The (110) surface plane of Pd₅Zn₄Al [P4/mmm] (film 4.4 angstroms in thickness) was studied in optB88-vdW (remark: doubtful: it includes the strain energy of another functional's geometry), where its γ_surf equals 1.46 J/m^2.
The (100) surface plane of La₂Pt₂Au [P4/mbm] (film 11.5 angstroms in thickness) was studied in PET-OMAD-S (machine-learned potential), where its γ_surf equals 1.03 J/m^2.
Within r2SCAN, the (001) surface plane of Hf₂V₂C₃ [C2/m] (film 10.0 angstroms in thickness) (remark: doubtful: it includes the strain energy of another functional's geometry) is found to have a γ_surf of 2.30 J/m^2.
Within PBEsol, the (100) surface plane of PtPd₃ [I4/mmm] (film 3.9 angstroms in thickness) is found to have a γ_surf of 1.99 J/m^2.
The (110) surface plane of Zr₆C₃O₂ [C2/m] (film 4.7 angstroms in thickness) was studied in PBEsol, where its γ_surf equals 2.58 J/m^2.
The (0001) surface plane of NiCu₂ [P3̄m1] (film 12.2 angstroms in thickness) was studied in WC (remark: doubtful: it includes the strain energy of another functional's geometry), where its γ_surf equals 1.71 J/m^2.
Within MS2, the (100) surface plane of Al₅P₂AsSb₂ [Imm2] (film 8.2 angstroms in thickness) (remark: doubtful: it includes the strain energy of another functional's geometry) is found to have a γ_surf of 0.78 J/m^2.
Within HSE06, the (110) surface plane of TaRuO₄ [I4₁md] (film 7.2 angstroms in thickness) (remark: doubtful: it includes the strain energy of another functional's geometry) is found to have a γ_surf of 1.42 J/m^2.
The (100) surface plane of Rb₂AsOF₅ [I4mm] (film 8.9 angstroms in thickness) was studied in PBEsol, where its γ_surf equals 0.15 J/m^2.
Within N12, the (010) surface plane of Ta₄TiC₅ [Immm] (film 8.8 angstroms in thickness) (remark: doubtful: it includes the strain energy of another functional's geometry) is found to have a γ_surf of 1.79 J/m^2.
Within SOGGA, the (112̄0) surface plane of MgBe₂P₂ [P3̄m1] (film 12.7 angstroms in thickness) is found to have a γ_surf of 1.07 J/m^2.
The (112̄0) surface plane of NiAgCu₂Al₆ [P3m1] (film 6.2 angstroms in thickness) was studied in r2SCAN+rVV10, where its γ_surf equals 1.39 J/m^2.
The (100) surface plane of Hf₂Ga₅ [P4/mbm] (film 14.0 angstroms in thickness) was studied in r2SCAN (remark: doubtful: it includes the strain energy of another functional's geometry), where its γ_surf equals 1.56 J/m^2.
Within vdW-DF-C09, the (110) surface of Zr4CoAg [P4/mmm] (9.0 Å film) (remark: doubtful: it includes the strain energy of another functional's geometry) is found to have a γ_surf of 2.11 J/m^2.
Within SevenNet-0 (machine-learned potential), the (100) surface plane of MoAl₄ [I4/m] (film 13.1 angstroms in thickness) is found to have a γ_surf of 1.45 J/m^2.
The (001) surface of ZrNi4P2 [P42/mnm] (8.9 Å film) was studied in HSE06 (remark: doubtful: it includes the strain energy of another functional's geometry), where its γ_surf equals 2.09 J/m^2.
The (100) surface plane of Zr₅Ru [C2/m] (film 10.2 angstroms in thickness) was studied in HSE06 (remark: doubtful: it includes the strain energy of another functional's geometry), where its γ_surf equals 1.63 J/m^2.
The (010) surface plane of Ca₃Mg₂In₂ [Immm] (film 10.0 angstroms in thickness) was studied in SevenNet-0 (machine-learned potential), where its γ_surf equals 0.55 J/m^2.
The (100) surface of BaIrGe [P4/nmm] (6.3 Å film) was studied in LDA (remark: doubtful: it includes the strain energy of another functional's geometry), where its γ_surf equals 0.98 J/m^2.
The (010) surface plane of NiIn₂ [Fddd] (film 9.4 angstroms in thickness) was studied in HSE06 (remark: doubtful: it includes the strain energy of another functional's geometry), where its γ_surf equals 0.79 J/m^2.
Within PET-OMAD-S (machine-learned potential), the (112̄0) surface plane of AlBN₂ [R3m] (film 8.5 angstroms in thickness) is found to have a γ_surf of 1.26 J/m^2.
The (112̄0) surface plane of Ba₂Pd₆CuP [R3̄m] (film 6.8 angstroms in thickness) was studied in HSE06 (remark: doubtful: it includes the strain energy of another functional's geometry), where its γ_surf equals 0.73 J/m^2.
The (010) surface of BaMgF4 [Cmcm] (14.4 Å film) was studied in PBEsol, where its γ_surf equals 0.28 J/m^2.
The (112̄0) surface plane of Ti₄TaRu₃Cu₂ [R3m] (film 4.3 angstroms in thickness) was studied in HSE06 (remark: doubtful: it includes the strain energy of another functional's geometry), where its γ_surf equals 2.19 J/m^2.
The (110) surface of MgGa2 [I4/mmm] (6.4 Å film) was studied in HSE06 (remark: doubtful: it includes the strain energy of another functional's geometry), where its γ_surf equals 0.57 J/m^2.
Within PET-OMat-S (machine-learned potential), the (112̄0) surface plane of MnFe₂Ni [P6̄m2] (film 6.1 angstroms in thickness) is found to have a γ_surf of 2.63 J/m^2.
Within PBEsol, the (100) surface plane of Co₂Zn₂Ga [P4/mbm] (film 8.8 angstroms in thickness) is found to have a γ_surf of 1.97 J/m^2.
The (010) surface of MgHg2Te3 [Cc] (20.6 Å film) was studied in PET-OMat-S+D3(BJ) (machine-learned potential), where its γ_surf equals 0.37 J/m^2.
The (101̄0) surface plane of Au₇Cu₂ [P6̄2m] (film 6.7 angstroms in thickness) was studied in PBEsol, where its γ_surf equals 1.29 J/m^2.
The (110) surface plane of Ir₄Rh [I4/m] (film 8.5 angstroms in thickness) was studied in r2SCAN+SOC (remark: doubtful: it includes the strain energy of another functional's geometry), where its γ_surf equals 3.31 J/m^2.
Within rSCAN, the (111) surface of UN2 [Fm-3m] (9.0 Å film) (remark: doubtful: it includes the strain energy of another functional's geometry) is found to have a γ_surf of 1.11 J/m^2.
Within HSE06, the (112̄0) surface plane of Cs₂Y₂S₃Te [P3m1] (film 4.1 angstroms in thickness) is found to have a γ_surf of 0.29 J/m^2.